Calculated properties

Q: What does mBEEF give for dolomite-type C$_2$MgO$_6$Sr (remark: doubtful: it includes the strain energy of another functional's geometry)?
A: The E$_{form}$ is -2.43 eV per atom.

Task: estimate the PBEsol+D3 result for tetragonal AsCdRb in P4/nmm, no. 129 (remark: doubtful: it includes the strain energy of another functional's geometry).
Answer: E$_{form}$ -0.40 eV per atom

Task: estimate the vdW-DF-C09 result for Cu2Ga2S3Se in Cm (remark: doubtful: it includes the strain energy of another functional's geometry).
Answer: E$_{form}$ -0.52 eV per atom

Q: What does DFT-LDA give for Hf2 Ir1 Nb1 O8 in Cmm2 (remark: doubtful: it includes the strain energy of another functional's geometry)?
A: The E$_{form}$ is -2.99 eV per atom.

Q: What does GGA-PBEsol give for SrLaAg2As2 in P-3m1?
A: The E$_{form}$ is -0.81 eV per atom.

Task: estimate the r²SCAN result for trigonal AlIn$_2$N$_6$Sc$_3$ in P$\bar{3}$m1, no. 164.
Answer: E$_{form}$ -1.23 eV per atom

Task: estimate the r2SCAN+rVV10 result for tetragonal AgRu$_2$Ta in I$\bar{4}$m2, no. 119.
Answer: E$_{form}$ 0.17 eV per atom

Task: estimate the BEEF-vdW result for tetragonal Co$_2$Sn$_2$Sr in I4/mmm, no. 139.
Answer: E$_{form}$ -0.15 eV per atom